DFT results

Task: estimate the RPBE ΔSCF on r2SCAN+rVV10 geometries result for a surface Ta atom (bonded to 10 Ta, and to Si and Cl of the adsorbate; 0.1 Å above the adsorbate-free surface's top heavy atom; Ta-Ta 2.78 to 3.52 Å, Ta-adsorbate Si 2.47 Å, Ta-adsorbate Cl 2.55 Å; one of 2 alike) beside reacted SiCl4 (split into ClSi (on Ta) and 3 × Cl (on Ta)) on clean Ta(110) (adsorbate coverage of 0.81 per nm²) (remark: its lab check passed, but had no case like this; other products may be lower).
Answer: core-level Ta 4f7/2 binding energy (from the Fermi level, calibrated to one measured line) 21.87 eV and core-level Ta 4f7/2 binding-energy shift (relative to the substrate's own line) 0.30 eV

Task: estimate the PBEsol ΔSCF on r2SCAN+rVV10 geometries result for a surface Ta atom (bonded to 5 N, and to Cl of the adsorbate; 0.7 Å below the adsorbate-free surface's top heavy atom; one of 2 alike) beside intact adsorbed ZrCl4 on bare cubic TaN(100), distorted (coverage 0.65 per nm²) (remark: its lab check passed, but had no case like this; the thin slab distorts; the surface is metastable, as it has a lower form; the slab is probably too thin, so it may be 0.4 eV off; its calibration, in a metal, may not carry over).
Answer: core-level Ta 4f7/2 binding energy (from the Fermi level, calibrated to one measured line) 23.91 eV